{"formula": "single Ni atom adsorbed on the W(110) surface at a biaxial tensile strain of 3%", "xc": "r2SCAN+rVV10", "distance to the nearest W atom (at the easiest hop's saddle) [Å]": 2.34, "height above the clean surface's outermost atom (at the easiest hop's saddle) [Å]": 1.81, "Bader charge (at the easiest hop's saddle) [e]": -0.36, "magnitude of its Hirshfeld spin moment (at the easiest hop's saddle) [μB]": 0.00}